BiSb3Se2Te4 in Cm, neutral Bi-on-Se antisite (6-fold site), 30-atom cell
functional: vdW-DF
calculated occupied-unoccupied gap: 0.000 eV

monoclinic AlGa$_{2}$Sb$_{3}$ in Pm, neutral Sb vacancy (site 4 of 6), simulation box of 24 atoms
functional: WC
calculated occupied-unoccupied gap: 0.000 eV

tetragonal CdGeTe$_{4}$Tl$_{2}$ in I-42m
functional: vdW-DF-C09
calculated occupied-unoccupied gap: 0.000 eV

tetragonal ordered Ge$_{0.75}$Si$_{0.25}$ in P-4m2, neutral Ge vacancy (next to 4 Ge), simulation box of 32 atoms
functional: r²SCAN
calculated occupied-unoccupied gap: 0.000 eV

GaBP2 in P-4m2, Cd substituting for Ga, 1 in 8
functional: PBE
calculated occupied-unoccupied gap: 0.000 eV

alpha-GeTe in R3m, neutral Te-on-Ge antisite, under +1.6% of biaxial strain in the (0001) plane, 32-atom cell
functional: PBEsol
calculated occupied-unoccupied gap: 0.000 eV

cubic barium metastannate in Pm-3m, K replacing Ba, doped with 12.5% potassium
functional: PBE
calculated occupied-unoccupied gap: 0.000 eV

tetragonal ordered Mg$_{0.25}$Zn$_{0.75}$O in P-4m2, N replacing O (next to 4 Zn), substituted fraction x = 1/16
functional: B3LYP
calculated occupied-unoccupied gap: 0.000 eV

CdHg3SeTe3 in Pmm2
functional: PBEsol
calculated occupied-unoccupied gap: 0.000 eV

tetragonal ordered Al$_{0.5}$Ga$_{0.5}$P in P-4m2, Fe replacing Al, doped with 10% iron
functional: HSE06
calculated occupied-unoccupied gap: 0.000 eV
net magnetic moment of the simulation cell (spin only): 3 μ_B
maximum local spin moment: 2.942 μ_B

orthorhombic CdMnTe$_{2}$ in Cmmm, I replacing Te (next to 4 Cd and 2 Mn), substituted fraction x = 1/16
functional: LDA
calculated occupied-unoccupied gap: 0.000 eV

trigonal S$_{2}$Se$_{2}$SnTi in P3m1, Cl replacing S (next to 3 Sn), substituted fraction x = 1/8
functional: r2SCAN+rVV10
calculated occupied-unoccupied gap: 0.000 eV

2H delafossite copper indium oxide, neutral native In interstitial, simulation box of 32 atoms
functional: PBEsol
calculated occupied-unoccupied gap: 0.000 eV

orthorhombic silicon(IV) sulfide in Ibam, As replacing S, substituted fraction x = 1/24
functional: HSE06@PBE
calculated occupied-unoccupied gap: 1.690 eV
net magnetic moment of the simulation cell (spin only): 1 μ_B
maximum local spin moment: 0.279 μ_B

monoclinic ordered CdSnAs$_{0.5}$P$_{1.5}$ in C2
functional: PBEsol+D3
calculated occupied-unoccupied gap: 0.158 eV

tetragonal BInP$_{2}$ in P-4m2, Sn replacing In, substituted fraction x = 1/8
functional: PBE
calculated occupied-unoccupied gap: 0.000 eV

MgZnO2 in Cm, N substituting for O (site 5 of 6), 8.33% N
functional: PBE0@PBE
calculated occupied-unoccupied gap: 2.569 eV
net magnetic moment of the simulation cell (spin only): 1 μ_B
maximum local spin moment: 0.255 μ_B

Cd2AsP3 in C2, neutral As-on-Cd antisite, 24-atom cell
functional: PBEsol
calculated occupied-unoccupied gap: 0.000 eV

trigonal ordered WS$_{1.5}$Se$_{0.5}$ in P-3m1, neutral Se vacancy, simulation box of 36 atoms
functional: PBE+D3(BJ)
calculated occupied-unoccupied gap: 0.293 eV

YPtBi in F-43m, neutral Pt vacancy, 24-atom cell
functional: PBE
calculated occupied-unoccupied gap: 0.000 eV

trigonal Cd$_{3}$Hg$_{3}$S$_{2}$Se$_{4}$ in P3m1, Cl replacing Se (site 2 of 4), substituted fraction x = 1/12
functional: r²SCAN
calculated occupied-unoccupied gap: 0.000 eV

orthorhombic AgAsK$_{2}$ in Cmcm, Sn replacing As, doped with 25% tin
functional: HSE06@PBE
calculated occupied-unoccupied gap: 0.633 eV
net magnetic moment of the simulation cell (spin only): 1 μ_B
maximum local spin moment: 0.152 μ_B

tetragonal iron trigallide in P4$_{2}$/mnm, neutral Fe vacancy, simulation box of 32 atoms
functional: PBE
remark: doubtful: the moment doesn't fit the electron count, so bands are partly filled on this k-mesh
calculated occupied-unoccupied gap: 0.000 eV

rhombohedral AlInMgO$_{4}$ in R3m, Au replacing Mg, substituted fraction x = 1/4
functional: HSE06@PBE
calculated occupied-unoccupied gap: 1.626 eV
net magnetic moment of the simulation cell (spin only): 1 μ_B
maximum local spin moment: 0.469 μ_B

orthorhombic Ge$_{2}$Si in Imma, Bi replacing Ge (next to 4 Ge), substituted fraction x = 1/20
functional: GFN1-xTB (tight binding)
calculated occupied-unoccupied gap: 0.000 eV

trigonal AlGa$_{5}$P$_{3}$Sb$_{3}$ in P3m1, neutral Ga vacancy (site 4 of 5), simulation box of 36 atoms
functional: PBE+D3
remark: doubtful: the moment doesn't fit the electron count, so bands are partly filled on this k-mesh
calculated occupied-unoccupied gap: 0.000 eV

trigonal AlGaInSb$_{3}$ in P3m1
functional: PBE+D4
calculated occupied-unoccupied gap: 0.000 eV

Sn3GeO8 in Immm, Sb substituting for Sn (site 2 of 2), 1 in 6
functional: LDA
calculated occupied-unoccupied gap: 0.000 eV

orthorhombic thallium lead triiodide in Cmcm, neutral I vacancy (site 2 of 2), simulation box of 30 atoms
functional: PBEsol0
calculated occupied-unoccupied gap: 1.435 eV
net magnetic moment of the simulation cell (spin only): 1 μ_B
maximum local spin moment: 0.249 μ_B

rhombohedral BiSbSe$_{3}$ in R3m, at a (0001) biaxial strain of -0.5%
functional: PBE+rVV10L
calculated occupied-unoccupied gap: 0.074 eV

Ga2AlAs2Sb in P3m1, Si substituting for As (next to 3 Al and 1 Ga), 1 in 8
functional: revPBE
calculated occupied-unoccupied gap: 0.000 eV

tetragonal Hf$_{2}$N$_{2}$O in I4/mmm, neutral native N interstitial, simulation box of 25 atoms
functional: PBE
calculated occupied-unoccupied gap: 0.750 eV